DFT results

When Zn2Al2S5 [P21] is calculated with HSE06, the calculated least direct gap is 4.30 eV.
We ran HSE06 on Ta3O7F [Cmm2] and found that its calculated least direct gap is 4.63 eV.
We ran HSE06 on Li2CeAs2 [P-3m1] and found that its calculated least direct gap is 1.60 eV.
We ran HSE06 on zircon-type HoAsO4 (remark: 4f levels left out) and found that its calculated least direct gap is 6.07 eV.